HSE06+D3(BJ) predicts that HfZrSnS2Se4 (Cm) (remark: doubtful: it includes the strain energy of another functional's geometry) has a ΔH_mix relative to Hf2SnS2Se4 (P3m1) and Zr2SnS2Se4 (P3m1) of 0.334 meV/atom.